LuNb3H8 [Pm-3m, No. 221] by linear response in PBEsol → electron-phonon coupling constant λ 0.44
LiMgPtAl [F-43m, No. 216] by linear response in PBEsol → electron-phonon coupling constant λ 0.30